At the HSE06@PBE level, a 2D slab of Ga6Te3SeS2 (remark: doubtful: the step to a band edge, which was taken from another method's bands, may not hold here) shows a valence band maximum below the vacuum level of 6.06 eV.

According to LDA, Ge_{Si}⁰ in rhombohedral ordered Ge1.5Si1.5N4 (R-3m, rhombohedral) (relative to the pure elements, supercell of 28 atoms) has a formation energy of 2.78 eV.

According to LDA, a slab cut parallel to the (110) plane of mercury sulfide (thickness: approx. 10 Å) has a valence band maximum below the vacuum level of 5.72 eV.

According to r2SCAN, As_{Si} in hexagonal Ta4C3Si (P63/mmc, hexagonal) (dopant: As, 25%) has a lattice parameter a of 3.191 angstrom, a c-axis length of 22.55 angstrom, a doped-site bond distance d_avg, averaged over the 6 nearest neighbours of 2.647 angstrom and a ΔV/V (per-atom volumes) of 0.357 %.

At the r2SCAN+D3(BJ)-ATM level, cubic CdH2 (Fm-3m, cubic) shows a volume of 10.6 Å³/atom.

Experiment gives CdS (F-43m) an electronic permittivity of 5.27 (zincblende) and a refractive index of 2.5 (hawleyite, at 589 nm). At the LDA level, cubic cadmium sulphide (F-43m, cubic) (remark: doubtful) shows an average high-frequency dielectric constant of 7.088 and a long-wavelength index of refraction (isotropic average) of 2.662.

At the HSE06@PBE level, a (001)-oriented surface of phase V sodium sulphate (slab thickness = 12.5 Å) shows a calculated smallest valence-to-conduction band gap at the same k-point of 6.474 eV.

According to r2SCAN, monoclinic TiNb2Al9 (C2/m, monoclinic) has an avg. distance from Nb to its 12 NNs of 2.821 angstrom.

According to rev-vdW-DF2, a 2D slab of orthorhombic lead(II) iodide (Cmce, orthorhombic) (3 ML) has a valence band maximum below the vacuum level of 6.33 eV.

At the LDA level, hexagonal close-packed zinc shows a near-Fermi-level density of states (DOS, window half-width ≈ 0.4 eV) of 0.190 states/eV per atom.

At the r2SCAN level, a 2D slab of monoclinic ordered Al0.5Ga0.5Cl3 (C2, monoclinic) (1L) shows a calculated smallest valence-to-conduction band gap at the same k-point of 4.462 eV.

According to PBEsol+D3, As_{O} in rutile germania (sublattice concentration 1/16) has a total magnetization of the cell of 1 μB and a largest on-site spin moment of 0.570 μB.